First-principles data

1. sublimation of solid Re2(CO)10 to gaseous Re2(CO)10, molecular solid crystallizing in C2/c, primitive cell containing 2 formula units: r2SCAN-D4//rev-vdW-DF2 (remark: the same calculation in rev-vdW-DF2 missed its lab check on differences between like compounds) sublimation energy excluding zero-point and thermal contributions 97.1 kJ/mol, solid-to-gas enthalpy change at 298 K 92.4 kJ/mol, D4 vdW part of the vibrationless sublimation energy 66.0 kJ/mol
2. sublimation 1/2 Au2(C10H17N2)2(s) → AuC10H17N2(g) (C10H17N2 has SMILES CC1(C)CC2CC(C)(C)[N-]C2=N1), molecular crystal of Pbca symmetry, primitive cell containing 4 formula units: rev-vdW-DF2 (remark: this method missed its lab check on differences between like compounds; this functional's sublimation energies depend on the pseudopotentials) sublimation energy excluding zero-point and thermal contributions 349.6 kJ/mol, molar enthalpy of sublimation at T = 298 K, taken as the electronic sublimation energy minus 2RT 344.7 kJ/mol
3. sublimation 1/2 Ga2(OSiMe3)2H4(s) → GaC3H11OSi(g), molecular solid, space group: C2/c, formula units per primitive cell: 2, packing: hypothetical, from the Al analog: PBE0-D4//rev-vdW-DF2 (remark: the same calculation in rev-vdW-DF2 missed its lab check on differences between like compounds) sublimation energy excluding zero-point and thermal contributions 146.3 kJ/mol, molar enthalpy of sublimation at T = 298 K, taken as the electronic sublimation energy minus 2RT 141.3 kJ/mol
4. solid Co(tmeda)(hfac)2, molecular crystal, space group P21/c, 4 formula units per primitive cell: r2SCAN-D4//rev-vdW-DF2 (remark: the same calculation in rev-vdW-DF2 missed its lab check on differences between like compounds) sublimation energy excluding zero-point and thermal contributions 122.9 kJ/mol, molar enthalpy of sublimation at T = 298 K, taken as the electronic sublimation energy minus 2RT 118.0 kJ/mol, D4 vdW part of the vibrationless sublimation energy 73.7 kJ/mol
5. the sublimation Al2(C6H14NO)2(Me)4(s) → Al2(C6H14NO)2(Me)4(g) (C6H14NO has SMILES CNCC(C)(C)C[O-]), molecular crystal, space group P21/c, 2 formula units per primitive cell: r2SCAN-D4//rev-vdW-DF2 (remark: the same calculation in rev-vdW-DF2 missed its lab check on differences between like compounds) sublimation energy excluding zero-point and thermal contributions 134.9 kJ/mol, molar enthalpy of sublimation at T = 298 K, taken as the electronic sublimation energy minus 2RT 129.9 kJ/mol, D4 vdW part of the vibrationless sublimation energy 78.5 kJ/mol
6. solid Ti(C5Me5)(C7H15N2)(Me)2 (C7H15N2 has SMILES CCN=C[N-]C(C)(C)C), P21/c molecular crystal, 4 f.u. per primitive unit cell, hypothetical packing using the Zr analogue as template, disorder reduced to one ordered configuration: PBE0-D4//rev-vdW-DF2 (remark: the same calculation in rev-vdW-DF2 missed its lab check on differences between like compounds) sublimation energy excluding zero-point and thermal contributions 100.2 kJ/mol, molar enthalpy of sublimation at T = 298 K, taken as the electronic sublimation energy minus 2RT 95.3 kJ/mol, D4 vdW part of the vibrationless sublimation energy 121.1 kJ/mol
7. sublimation Ga2(C3H7S)6(s) → Ga2(C3H7S)6(g) (C3H7S has SMILES CC(C)[S-]), molecular crystal, space group P-1, 1 formula unit per primitive cell, hypothetical packing copied from the Al analogue, an ordered model of a disordered crystal: r2SCAN-D4//rev-vdW-DF2 (remark: the same calculation in rev-vdW-DF2 missed its lab check on differences between like compounds) sublimation energy excluding zero-point and thermal contributions 143.2 kJ/mol, molar enthalpy of sublimation at T = 298 K, taken as the electronic sublimation energy minus 2RT 138.3 kJ/mol, D4 vdW part of the vibrationless sublimation energy 98.9 kJ/mol
8. GeBr4 in solid form, molecular crystal, space group Pa-3, 8 formula units per primitive cell: PBE0-D4//rev-vdW-DF2 (remark: the same calculation in rev-vdW-DF2 missed its lab check on differences between like compounds) sublimation energy excluding zero-point and thermal contributions 71.5 kJ/mol, solid-to-gas enthalpy change at 298 K 66.6 kJ/mol, D4 vdW part of the vibrationless sublimation energy 80.8 kJ/mol
9. solid Ga(dmae)2Cl, molecular crystal, space group Pna21, 4 formula units per primitive cell, an ordered model of a disordered crystal: rev-vdW-DF2 (remark: this method missed its lab check on differences between like compounds; this functional's sublimation energies depend on the pseudopotentials) sublimation energy excluding zero-point and thermal contributions 109.3 kJ/mol, solid-to-gas enthalpy change at 298 K 103.8 kJ/mol, energy required to separate the crystal into isolated molecules frozen at their crystal geometry 112.8 kJ/mol, negative of the monomer deformation energy in the crystal (−E_def) -3.5 kJ/mol
10. the sublimation Ti2(C6H12O2)2(dmae)4(s) → Ti2(C6H12O2)2(dmae)4(g) (C6H12O2 has SMILES CC(C)([O-])C(C)(C)[O-]), molecular crystal, space group P-1, 1 formula unit per primitive cell: r2SCAN-D4//rev-vdW-DF2 (remark: the same calculation in rev-vdW-DF2 missed its lab check on differences between like compounds) sublimation energy excluding zero-point and thermal contributions 157.0 kJ/mol, molar enthalpy of sublimation at T = 298 K, taken as the electronic sublimation energy minus 2RT 152.0 kJ/mol, D4 vdW part of the vibrationless sublimation energy 113.2 kJ/mol
11. solid Ta(C9H20N3)(NMe2)4 (C9H20N3 has SMILES CCN=C([N-]C(C)(C)C)N(C)C), molecular crystal, space group P21/c, 4 formula units per primitive cell: rev-vdW-DF2 (remark: this method missed its lab check on differences between like compounds; this functional's sublimation energies depend on the pseudopotentials) sublimation energy excluding zero-point and thermal contributions 126.0 kJ/mol, solid-to-gas enthalpy change at 298 K 123.3 kJ/mol, energy required to separate the crystal into isolated molecules frozen at their crystal geometry 129.6 kJ/mol, negative of the monomer deformation energy in the crystal (−E_def) -3.6 kJ/mol
12. solid Sn(C7H15N2O)2 (C7H15N2O has SMILES CN(C)C([O-])=NC(C)(C)C), molecular crystal, space group P-1, 2 formula units per primitive cell: rev-vdW-DF2 (remark: this method missed its lab check on differences between like compounds; this functional's sublimation energies depend on the pseudopotentials) sublimation energy excluding zero-point and thermal contributions 125.7 kJ/mol, solid-to-gas enthalpy change at 298 K 120.6 kJ/mol, energy required to separate the crystal into isolated molecules frozen at their crystal geometry 135.8 kJ/mol, negative of the monomer deformation energy in the crystal (−E_def) -10.1 kJ/mol
13. sublimation of 1/2 Mo2(O2CCF3)4(s) to MoC4F6O4(g), molecular crystal in the P-1 structure, primitive cell of 1 formula unit: rev-vdW-DF2 (remark: this method missed its lab check on differences between like compounds; this functional's sublimation energies depend on the pseudopotentials) sublimation energy excluding zero-point and thermal contributions 411.8 kJ/mol, solid-to-gas enthalpy change at 298 K 403.9 kJ/mol
14. solid Sn(C4H9)2(C4H6S2) (C4H9 has SMILES [CH2-]CCC, C4H6S2 has SMILES CC([S-])=C(C)[S-]), molecular solid crystallizing in P-1, primitive cell containing 4 formula units: r2SCAN+rVV10//rev-vdW-DF2 (remark: the same calculation in rev-vdW-DF2 missed its lab check on differences between like compounds) sublimation energy excluding zero-point and thermal contributions 138.5 kJ/mol, molar enthalpy of sublimation at T = 298 K, taken as the electronic sublimation energy minus 2RT 133.6 kJ/mol
15. solid C15H30N3O6Sb (SMILES CCN(CC)C(=O)[O][Sb]([O]C(=O)N(CC)CC)[O]C(=O)N(CC)CC), molecular solid crystallizing in R-3, primitive cell containing 2 formula units: r2SCAN-D4//rev-vdW-DF2 (remark: the same calculation in rev-vdW-DF2 missed its lab check on differences between like compounds) sublimation energy excluding zero-point and thermal contributions 171.8 kJ/mol, molar enthalpy of sublimation at T = 298 K, taken as the electronic sublimation energy minus 2RT 166.9 kJ/mol, D4 vdW part of the vibrationless sublimation energy 93.8 kJ/mol
16. solid Rh(acac)(C2H4)2, molecular crystal, space group Pnma, 4 formula units per primitive cell: r2SCAN-D4//rev-vdW-DF2 (remark: the same calculation in rev-vdW-DF2 missed its lab check on differences between like compounds) sublimation energy excluding zero-point and thermal contributions 101.5 kJ/mol, solid-to-gas enthalpy change at 298 K 96.5 kJ/mol, D4 vdW part of the vibrationless sublimation energy 58.8 kJ/mol
17. the sublimation 1/2 Nb2I10(s) → NbI5(g), molecular crystal, space group P-1, 1 formula unit per primitive cell: r2SCAN-D4//rev-vdW-DF2 (remark: the same calculation in rev-vdW-DF2 missed its lab check on differences between like compounds) sublimation energy excluding zero-point and thermal contributions 104.6 kJ/mol, solid-to-gas enthalpy change at 298 K 99.8 kJ/mol
18. solid Ru(C5H6ClO2)3 (C5H6ClO2 has SMILES CC(=O)C(Cl)=C(C)[O-]), molecular solid, space group: C2/c, formula units per primitive cell: 2, packing: hypothetical, from the Fe analog: rev-vdW-DF2 (remark: this method missed its lab check on differences between like compounds; this functional's sublimation energies depend on the pseudopotentials) sublimation energy excluding zero-point and thermal contributions 150.5 kJ/mol, molar enthalpy of sublimation at T = 298 K, taken as the electronic sublimation energy minus 2RT 145.5 kJ/mol, energy required to separate the crystal into isolated molecules frozen at their crystal geometry 157.6 kJ/mol, negative of the monomer deformation energy in the crystal (−E_def) -7.1 kJ/mol
19. solid Mo(C11H19N2)2(NtBu)O (C11H19N2 has SMILES CC(C)(C)c1cc(C(C)(C)C)[n-]n1), molecular solid crystallizing in P-1, primitive cell containing 2 formula units: PBE0-D4//rev-vdW-DF2 (remark: the same calculation in rev-vdW-DF2 missed its lab check on differences between like compounds) sublimation energy excluding zero-point and thermal contributions 132.8 kJ/mol, molar enthalpy of sublimation at T = 298 K, taken as the electronic sublimation energy minus 2RT 127.9 kJ/mol, D4 vdW part of the vibrationless sublimation energy 163.2 kJ/mol
20. solid Ru(C10H14)(acac)2 (C10H14 has SMILES CC1=CCC2C=CCC1C2), molecular solid crystallizing in P21/c, primitive cell containing 4 formula units: r2SCAN-D4//rev-vdW-DF2 (remark: the same calculation in rev-vdW-DF2 missed its lab check on differences between like compounds) sublimation energy excluding zero-point and thermal contributions 119.0 kJ/mol, molar enthalpy of sublimation at T = 298 K, taken as the electronic sublimation energy minus 2RT 114.0 kJ/mol, D4 vdW part of the vibrationless sublimation energy 83.5 kJ/mol
21. solid Mo(C11H14)(CO)3 (C11H14 has SMILES CC1Cc2ccccc2C1C), molecular crystal, space group P212121, 4 formula units per primitive cell, hypothetical packing copied from the Cr analogue: r2SCAN+rVV10//rev-vdW-DF2 (remark: the same calculation in rev-vdW-DF2 missed its lab check on differences between like compounds) sublimation energy excluding zero-point and thermal contributions 126.4 kJ/mol, molar enthalpy of sublimation at T = 298 K, taken as the electronic sublimation energy minus 2RT 121.5 kJ/mol
22. solid Zr(C7H14NO)4 (C7H14NO has SMILES CC(C)N=C([O-])C(C)C), molecular solid crystallizing in P-1, primitive cell containing 4 formula units: r2SCAN-D4//rev-vdW-DF2 (remark: the same calculation in rev-vdW-DF2 missed its lab check on differences between like compounds) sublimation energy excluding zero-point and thermal contributions 134.0 kJ/mol, molar enthalpy of sublimation at T = 298 K, taken as the electronic sublimation energy minus 2RT 129.0 kJ/mol, D4 vdW part of the vibrationless sublimation energy 101.0 kJ/mol
23. solid Rh(acac)3, molecular crystal, space group P21/c, 4 formula units per primitive cell, hypothetical packing copied from the Cr analogue: r2SCAN-D4//rev-vdW-DF2 (remark: the same calculation in rev-vdW-DF2 missed its lab check on differences between like compounds) sublimation energy excluding zero-point and thermal contributions 140.1 kJ/mol, solid-to-gas enthalpy change at 298 K 133.3 kJ/mol, D4 vdW part of the vibrationless sublimation energy 83.8 kJ/mol
24. Pb(acac)2(s), molecular solid crystallizing in P21/c, primitive cell containing 4 formula units: r2SCAN+rVV10//rev-vdW-DF2 (remark: the same calculation in rev-vdW-DF2 missed its lab check on differences between like compounds) sublimation energy excluding zero-point and thermal contributions 135.8 kJ/mol, solid-to-gas enthalpy change at 298 K 131.4 kJ/mol